Simulation summary

Compound & Symmetry & System & Method & Remark & Result \\
\hline
YScTa$_{2}$O$_{8}$ & P2 & uniaxial strain ∥ [010]: -1% & DFT-PBE & - & energy relative to the unstrained cell 0.397 meV/atom; uniaxial stress, positive in tension -1.008 GPa \\
Co2PtNi2 & R3m & +2.4% biaxial strain in the (0001) plane & EAM (force field) & - & energy relative to the unstrained cell 12.33 meV/atom; mean in-plane stress, positive in tension 6.587 GPa \\
NiPt & R$\bar{3}$m & (0001) in-plane biaxial strain of +2% & MEAM (force field) & - & energy relative to the unstrained cell 11.47 meV/atom; mean in-plane stress, positive in tension 6.607 GPa \\
Mg3ZnO4 & Pm-3m & +1.6% biaxial strain in the (001) plane & DFT (LDA) & - & energy relative to the unstrained cell 4.561 meV/atom; mean in-plane stress, positive in tension 4.765 GPa \\
WMoTe$_{2}$S$_{2}$ & - & 2D form, in-plane strain: +1.2%, biaxial & PET-OMat-S (machine-learned potential) & - & energy relative to the unstrained cell 3.698 meV/atom; mean in-plane stress, positive in tension 1.402 N/m \\
MnNiAs2 & P-3m1 & -3.6% biaxial strain in the (0001) plane, other dimensions held & DFT-PBE & not the ground state; doubtful & energy relative to the unstrained cell 29.94 meV/atom \\
AgCuGa2Se4 & I-4 & +2% biaxial strain in the (001) plane & SevenNet-l3i5 (machine-learned potential) & - & energy relative to the unstrained cell 3.193 meV/atom; mean in-plane stress, positive in tension 1.050 GPa \\
SnGeS$_{2}$ & - & 2D form, ΔL/L$_{0}$ = +1.5% along the in-plane direction orthogonal to a shortest lattice vector, other dimensions clamped & rev-vdW-DF2 & - & energy relative to the unstrained cell 0.352 meV/atom; uniaxial stress, positive in tension 0.541 N/m \\
Al2PAs & P3m1 & +3% uniaxial strain along [0001] & GFN1-xTB (tight binding) & - & energy relative to the unstrained cell 6.484 meV/atom; uniaxial stress, positive in tension 3.203 GPa \\
2H-SiGe & - & uniaxial strain ∥ [11$\bar{2}$0]: +1.2% & Tersoff (force field) & - & energy relative to the unstrained cell 1.392 meV/atom; uniaxial stress, positive in tension 1.749 GPa \\
wurtzite AlN & P63mc & +0.8% biaxial strain in the (11-20) plane & DFT-PBEsol & - & energy relative to the unstrained cell 1.601 meV/atom; mean in-plane stress, positive in tension 3.182 GPa \\
SnPbSi$_{2}$Ge$_{4}$ & I$\bar{4}$ & +2% biaxial (001) strain at constant perpendicular cell length & GFN1-xTB (tight binding) & - & energy relative to the unstrained cell 8.990 meV/atom; mean in-plane stress, positive in tension 2.649 GPa \\
Pb$_{3}$CdS$_{4}$ & Pmmm & (001) in-plane biaxial strain of +1% & revPBE & - & energy relative to the unstrained cell 1.395 meV/atom; mean in-plane stress, positive in tension 0.913 GPa \\
3R-ScCuO$_{2}$ & - & uniaxial strain ∥ [0001]: -1.2% & PET-OMAD-S (machine-learned potential) & - & energy relative to the unstrained cell 1.724 meV/atom; uniaxial stress, positive in tension -3.681 GPa \\
Ba$_{2}$PCl & R$\bar{3}$m & uniaxial strain ∥ [1$\bar{1}$00]: +1.5% & DFT-PBE & - & energy relative to the unstrained cell 1.171 meV/atom; uniaxial stress, positive in tension 0.683 GPa \\
ZrSnS$_{4}$ & P2/m & uniaxial strain ∥ [001]: +1% & DFT (LDA) & - & energy relative to the unstrained cell 0.692 meV/atom; uniaxial stress, positive in tension 1.038 GPa \\
BaSrBi & I4/mmm & (001) in-plane biaxial strain of -1% & DFT-PBEsol & - & energy relative to the unstrained cell 0.678 meV/atom; mean in-plane stress, positive in tension -0.306 GPa \\
Ta$_{3}$Nb$_{2}$VN$_{6}$ & Pm & -3% biaxial (100) strain at constant perpendicular cell length & PET-OMat-S (machine-learned potential) & - & energy relative to the unstrained cell 51.32 meV/atom; mean in-plane stress, positive in tension -27.86 GPa \\
ZnSiO3 & Imm2 & +2% biaxial strain in the (010) plane & PET-OMat-S (machine-learned potential) & - & energy relative to the unstrained cell 10.65 meV/atom; mean in-plane stress, positive in tension 9.035 GPa \\
Re3Co5 & Pmm2 & +2.4% biaxial strain in the (010) plane & DFT-PBEsol & doubtful & energy relative to the unstrained cell 22.88 meV/atom \\
Hg4Se3S & P-43m & +2.4% biaxial strain in the (001) plane & DFT-PBEsol & - & energy relative to the unstrained cell 3.615 meV/atom; mean in-plane stress, positive in tension 0.882 GPa \\
SnGeO4 & Pmn21 & +4.5% uniaxial strain along [100], other dimensions held & rigid-ion Morse (force field) & - & energy relative to the unstrained cell 26.70 meV/atom; uniaxial stress, positive in tension 16.89 GPa \\
cristobalite-type GeO$_{2}$ & P4$_{1}$2$_{1}$2 & (110) in-plane biaxial strain of +1.6% & PBE+D3(BJ) & - & energy relative to the unstrained cell 0.978 meV/atom; mean in-plane stress, positive in tension 0.660 GPa \\
skutterudite IrSb$_{3}$ & - & uniaxial strain ∥ [111]: -1.6% & SevenNet-0 (machine-learned potential) & - & energy relative to the unstrained cell 1.088 meV/atom; uniaxial stress, positive in tension -0.832 GPa \\